Calculated properties

Task: estimate the DFT-PBEsol result for AlIn3Sb3N [R3m].
Answer: mixing enthalpy with respect to P-43m In4Sb3N and P-43m Al4Sb3N -18.61 meV/atom